Simulation summary

DFT-HSE06 run on a-SiO2-coated a-InGaZnO4, added F atom (bonded to 1 Ga at 1.97 Å, 1 Zn at 2.14 Å and 1 In at 2.21 Å; 3.0 Å into the amorphous InGaZnO4 from the interface) at an O vacancy with added H and F (charge +2; 2.9 Å into the amorphous InGaZnO4 from the interface) in a stack (remark: one small model of the interface; includes a wider rearrangement of the stack) finished: IAO atomic charge of fluorine in the electronic ground state = -0.55 e